Calculated properties

| Compound | Space group | Case | Method | Remark | Result |
|---|---|---|---|---|---|
| β-Si3N4(0001) with 6.0 OH and 6.0 NH per nm², after adsorbing 4.0 HCl per nm² | - | 1.50 nm² cell | r2SCAN+rVV10 | a rebuilt layer, which a real surface needn't reach; from a provisional projection; the starting surface has a lower form | mean ICOHP of the intact back bonds to N before the modification (surface Si bonded to 1 Cl of the added atoms) -8.11 eV; mean ICOHP of the intact back bonds to N after the modification (surface Si bonded to 1 Cl of the added atoms) -8.17 eV |
| sinoite (Si₂N₂O) | - | substitutional aluminum impurity at the silicon site neighboring antisite oxygen on the nitrogen sublattice, in its lowest form at each charge | r2SCAN meta-GGA | not checked against measurements | lowest principal value of the elastic dipole (positive if it expands the crystal) (charge 0) 0.1 eV; middle principal value of the elastic dipole (positive if it expands the crystal) (charge 0) 2.7 eV; highest principal value of the elastic dipole (positive if it expands the crystal) (charge 0) 5.5 eV |
| Ge | - | gallium–vacancy pair, in its lowest form at each charge | HSE06 hybrid DFT | the spin is unsure | transition level above the valence band top at a hydrostatic volume change of -1.5% (-1/-2) 0.428 eV; transition level above the valence band top at a hydrostatic volume change of +1.5% (-1/-2) 0.444 eV; transition level above the valence band top at +2% biaxial strain in the (001) plane in the most favourable orientation (-1/-2) 0.206 eV; transition level above the valence band top at -1% strain under uniaxial stress along [110] in the most favourable orientation (-1/-2) 0.352 eV; transition level above the valence band top at +1% strain under uniaxial stress along [110] in the most favourable orientation (-1/-2) 0.346 eV |
| zinc oxide (ZnO) | - | substitutional nickel impurity at the zinc site, charge 0, spin 1, about Cs symmetry, nucleus: Ni with 4 O at 1.96 to 1.99 Å, part of the defect and with the most spin | r2SCAN on HSE06 geometries | not checked against measurements | quadrupole coupling eQVzz/h of ⁶¹Ni -24.8 MHz |
| bare α-quartz SiO2(0001), closed by siloxane bridges | - | band of the symmetric Hf-N stretch of N bonded to two C and Hf (mixed with the rock of CH3 bonded to C; one mode per cell) at the reacting site after the step Hf(NEtMe)4 → Hf(NEtMe)3* + NEtMe*, 1.4 nm² cell | r2SCAN+rVV10 | the product may have lower forms | mean length of the stretching bonds 2.032 Å; Cartesian force constant between the bond's two atoms (along the bond) 18.6 eV/Å²; share of the named motion in the band 30 % |
| breaking of the In-P bond in a cluster model of InP, In(OH)₂(H₂O)-PH₂, on reaction with HBr in the aqueous phase | - | 3 further explicit waters, etchant at 1 mol/L, its parts already together, a path on which the metal first binds the new group | LC-ωPBE-D3(BJ)/SMD//B3LYP-D4 | this method missed its lab check; includes the metal's uptake of water; the metal may hold too few waters | Gibbs energy of the first intermediate relative to the separated reactants (with the bond whole and a new group other than water on the metal, 25 °C) -71.9 kJ/mol; Gibbs energy of the second transition state relative to the separated reactants (3 H transfers, 25 °C) 6.4 kJ/mol; Gibbs energy of the second intermediate relative to the separated reactants (with the bond whole and a new group other than water on the metal, 25 °C) -42.2 kJ/mol |
| (100)-oriented aluminum with 3.1 × 10¹⁴ fluorine atoms/cm² added to its bare surface | - | recoil ejection of AlF from the surface, kick along the outward normal to the group AlF as a whole with ligands that it shared with its neighbours, which has 7 Al-Al and 1 F-Al bonds to the surface and whose Al lies 3.82 Å below the highest atom, 1.27 nm² cell at 0 K | RPBE on r2SCAN geometries | the same calculation in r2SCAN missed its lab check on differences between elements' cohesive energies | frozen-atom removal energy (to take neutral AlF far away with every atom frozen) 3.87 eV |
| hafnium nitride (HfN) | Fm3̄m | argon in an interstitial position, most stable site, Ar takes a site of N and pushes that atom out, Ar next to 4 N and 6 Hf, host N displaced off the lattice sites, Ar taken from Ar gas | r2SCAN+rVV10 on rescaled r2SCAN geometries | not checked against measurements; the small cell strains the interstitial, raising its energy | solution energy (without zero-point energy) 13.74 eV; solution energy (with zero-point energy from r2SCAN) 13.81 eV |
| C in-diffusion at the N-terminated ε-TaN(101̄1) surface | - | 1.2 C atoms/nm², from its most stable site up to 2.15 Å deep to that 2.15 to 4.3 Å deep | rev-vdW-DF2 | not checked against measurements; a host atom moved far off its site; metastable, as a structure with a displaced host atom lies lower; the saddle leads to a state with a displaced host atom; not the effective barrier, as the route passes a lower minimum that would trap the atom | energy of the saddle point relative to the starting site (without zero-point energy) 2.94 eV |
| wurtzite GaN with Be on 25% of the cation sites and Ge on 25% of the cation sites | - | stress-free, one quasi-random Ga24Be12Ge12N48 cell | r2SCAN+rVV10 | not checked against measurements | longitudinal sound speed along c at open circuit 8.62 km/s |
| surface reaction CH₃C(CH₂)OH_ads → CH₃C(CH)OH_ads + H_ads on single-crystal Pt(111) | - | - | rev-vdW-DF2 | not checked against measurements | reaction energy (each species adsorbed separately) -0.04 eV |
| a-InGaZnO (In:Ga:Zn = 1:2:1) | - | Ga atom (bonded to 5 O; 3.86 Å from the defect) at an O vacancy (charge +2; the missing O was bonded to 1 In and 2 Zn; nearest metals Zn at 2.0 Å, In at 2.0 Å, Zn at 2.1 Å, Ga at 3.5 Å and In at 3.7 Å) | r2SCAN meta-GGA | such values missed their lab check; a learned potential made the glass; includes a lasting rearrangement of the glass | quadrupole coupling C_Q of ⁷¹Ga 19.9 MHz; field-gradient asymmetry η 0.16 |